DFT results

At the r2SCAN level, LaCuSi2 in R-3m shows a ρλ figure of merit for basal-plane transport of 19.01 10⁻¹⁶ Ω m² and a c-axis resistivity–mean free path product of 33.93 10⁻¹⁶ Ω m². At the PBEsol level, Ir$_{3}$Ru in #123 shows a ρλ figure of merit for basal-plane transport of 3.860 10⁻¹⁶ Ω m² and a c-axis resistivity–mean free path product of 4.322 10⁻¹⁶ Ω m². According to r2SCAN, HfPt$_{2}$Au in #123 has a ρλ figure of merit for basal-plane transport of 19.36 10⁻¹⁶ Ω m² and a c-axis resistivity–mean free path product of 8.538 10⁻¹⁶ Ω m². At the r2SCAN level, MoNi in #123 shows a ρλ figure of merit for basal-plane transport of 4.979 10⁻¹⁶ Ω m² and a c-axis resistivity–mean free path product of 7.888 10⁻¹⁶ Ω m². At the r2SCAN level, Mo in Im-3m (+1.6% biaxial strain in the (111) plane, other dimensions held) shows a ρλ figure of merit for basal-plane transport of 6.514 10⁻¹⁶ Ω m², a c-axis resistivity–mean free path product of 6.532 10⁻¹⁶ Ω m², a strain-induced change in total energy of 15.00 meV per atom and a ⟨σ$_{∥}$⟩ (tension positive) of 9.038 GPa. At the PBEsol level, Mg$_{2}$HfZn$_{3}$ in #123 shows a ρλ figure of merit for basal-plane transport of 12.84 10⁻¹⁶ Ω m², a c-axis resistivity–mean free path product of 18.66 10⁻¹⁶ Ω m², a Poisson's ratio from the Hill-averaged bulk and shear moduli of 0.252, a speed of sound (longitudinal, polycrystalline) of 4.366 km s⁻¹, an aggregate shear-wave velocity V$_{S}$ of 2.514 km s⁻¹ and a Debye temperature from elastic wave velocities of 322.9 K. At the PBEsol level, Nb ((001)-plane biaxial strain: +2%, cell clamped out of plane) shows a ρλ figure of merit for basal-plane transport of 3.985 10⁻¹⁶ Ω m², a c-axis resistivity–mean free path product of 3.887 10⁻¹⁶ Ω m², a strain-induced change in total energy of 17.10 meV per atom and a ⟨σ$_{∥}$⟩ (tension positive) of 7.273 GPa. At the PBEsol level, Hf$_{2}$MoC$_{3}$ in #164 shows a ρλ figure of merit for basal-plane transport of 23.29 10⁻¹⁶ Ω m², a c-axis resistivity–mean free path product of 23.87 10⁻¹⁶ Ω m², a Poisson's ratio from the Hill-averaged bulk and shear moduli of 0.210, a speed of sound (longitudinal, polycrystalline) of 6.869 km s⁻¹, an aggregate shear-wave velocity V$_{S}$ of 4.161 km s⁻¹ and a Debye temperature from elastic wave velocities of 607.7 K. According to PBEsol, Mg$_{2}$Y$_{3}$In in #164 has a ρλ figure of merit for basal-plane transport of 21.34 10⁻¹⁶ Ω m², a c-axis resistivity–mean free path product of 21.27 10⁻¹⁶ Ω m², a Poisson's ratio from the Hill-averaged bulk and shear moduli of 0.261, a speed of sound (longitudinal, polycrystalline) of 4.456 km s⁻¹, an aggregate shear-wave velocity V$_{S}$ of 2.534 km s⁻¹ and a Debye temperature from elastic wave velocities of 283.0 K. According to r2SCAN, BaCuInSn in R3m (on the lattice of BaPdInSn) has a ρλ figure of merit for basal-plane transport of 28.84 10⁻¹⁶ Ω m² and a c-axis resistivity–mean free path product of 60.02 10⁻¹⁶ Ω m². At the PBEsol level, Nb$_{2}$Rh in #140 shows a ρλ figure of merit for basal-plane transport of 14.45 10⁻¹⁶ Ω m², a c-axis resistivity–mean free path product of 14.60 10⁻¹⁶ Ω m², a Poisson's ratio from the Hill-averaged bulk and shear moduli of 0.361, a speed of sound (longitudinal, polycrystalline) of 5.678 km s⁻¹, an aggregate shear-wave velocity V$_{S}$ of 2.645 km s⁻¹ and a Debye temperature from elastic wave velocities of 346.7 K. At the PBEsol level, ScW in #129 (constrained to the TiW lattice) shows a ρλ figure of merit for basal-plane transport of 8.510 10⁻¹⁶ Ω m² and a c-axis resistivity–mean free path product of 15.34 10⁻¹⁶ Ω m². According to r2SCAN, MoP in #187 has a ρλ figure of merit for basal-plane transport of 12.93 10⁻¹⁶ Ω m² and a c-axis resistivity–mean free path product of 9.153 10⁻¹⁶ Ω m². At the LDA level, RhPd in P4/mmm (on the lattice of RhNi) shows a ρλ figure of merit for basal-plane transport of 3.509 10⁻¹⁶ Ω m² and a c-axis resistivity–mean free path product of 3.215 10⁻¹⁶ Ω m². According to r2SCAN, Li$_{2}$In in #139 has a ρλ figure of merit for basal-plane transport of 9.331 10⁻¹⁶ Ω m² and a c-axis resistivity–mean free path product of 36.67 10⁻¹⁶ Ω m². At the PBEsol level, CaRhAs in #187 shows a ρλ figure of merit for basal-plane transport of 7.841 10⁻¹⁶ Ω m² and a c-axis resistivity–mean free path product of 20.95 10⁻¹⁶ Ω m². According to PBEsol, Nb$_{2}$W in #139 has a ρλ figure of merit for basal-plane transport of 5.417 10⁻¹⁶ Ω m² and a c-axis resistivity–mean free path product of 6.865 10⁻¹⁶ Ω m². At the PBEsol level, Ba2SrInN in P4/mmm shows a ρλ figure of merit for basal-plane transport of 18.03 10⁻¹⁶ Ω m², a c-axis resistivity–mean free path product of 13.96 10⁻¹⁶ Ω m², a Poisson's ratio from the Hill-averaged bulk and shear moduli of 0.290, a speed of sound (longitudinal, polycrystalline) of 3.312 km s⁻¹, an aggregate shear-wave velocity V$_{S}$ of 1.802 km s⁻¹ and a Debye temperature from elastic wave velocities of 189.5 K. According to PBEsol, CaNiSi$_{3}$ in #107 has a ρλ figure of merit for basal-plane transport of 13.65 10⁻¹⁶ Ω m², a c-axis resistivity–mean free path product of 19.69 10⁻¹⁶ Ω m², a Poisson's ratio from the Hill-averaged bulk and shear moduli of 0.276, a speed of sound (longitudinal, polycrystalline) of 6.842 km s⁻¹, an aggregate shear-wave velocity V$_{S}$ of 3.807 km s⁻¹ and a Debye temperature from elastic wave velocities of 503.8 K. According to PBEsol, BaCaMgAu$_{2}$ in #119 has a ρλ figure of merit for basal-plane transport of 16.73 10⁻¹⁶ Ω m², a c-axis resistivity–mean free path product of 16.69 10⁻¹⁶ Ω m², a Poisson's ratio from the Hill-averaged bulk and shear moduli of 0.373, a speed of sound (longitudinal, polycrystalline) of 2.889 km s⁻¹, an aggregate shear-wave velocity V$_{S}$ of 1.298 km s⁻¹ and a Debye temperature from elastic wave velocities of 145.2 K. According to r2SCAN, RuIr$_{2}$ in #139 has a ρλ figure of merit for basal-plane transport of 4.146 10⁻¹⁶ Ω m² and a c-axis resistivity–mean free path product of 5.869 10⁻¹⁶ Ω m². According to r2SCAN, CaPd$_{2}$Sn in #166 has a ρλ figure of merit for basal-plane transport of 9.077 10⁻¹⁶ Ω m² and a c-axis resistivity–mean free path product of 16.63 10⁻¹⁶ Ω m². According to PBEsol, CoAuSn4 in P4/mmm has a ρλ figure of merit for basal-plane transport of 15.27 10⁻¹⁶ Ω m², a c-axis resistivity–mean free path product of 13.05 10⁻¹⁶ Ω m², a Poisson's ratio from the Hill-averaged bulk and shear moduli of 0.373, a speed of sound (longitudinal, polycrystalline) of 3.628 km s⁻¹, an aggregate shear-wave velocity V$_{S}$ of 1.635 km s⁻¹ and a Debye temperature from elastic wave velocities of 196.4 K. At the r2SCAN level, Hf$_{3}$Zn in #123 shows a ρλ figure of merit for basal-plane transport of 9.665 10⁻¹⁶ Ω m² and a c-axis resistivity–mean free path product of 21.66 10⁻¹⁶ Ω m².